{"compound": "amorphous-phase InGaZnO₄", "system": "O atom (bonded to 2 In and 2 Ga; 3.39 Å from the defect) at interstitial H (charge +1; as a hydroxyl; nearest metals Zn at 2.5 Å, Ga at 2.5 Å, In at 2.6 Å, Zn at 2.6 Å and In at 2.9 Å)", "method": "HSE06 on r2SCAN geometries", "remark": "such values missed their lab check; a learned potential made the glass; includes a lasting rearrangement of the glass", "oxygen-17 quadrupolar coupling C_Q [MHz]": 1.46}